DFT results

Task: estimate the PET-OMat-S (machine-learned potential) result for geikielite (MgTiO3) (R-3).
Answer: direction-averaged lattice contribution to the thermal conductivity at 300 K 8.760 W/m-K, κL perpendicular to c at 300 K 9.071 W/m-K, lattice thermal conductivity κL along c at 300 K 8.137 W/m-K and isotopically pure lattice thermal conductivity κ_pure at 300 K, averaged over x, y and z 8.837 W/m-K
Experimentally, it has a thermal conductivity of 7.53 W/(m K) (commercial dielectric ceramic grade) and a thermal conductivity of 6.7 W/(m K) (ceramic, 298 K, 1.7% porosity).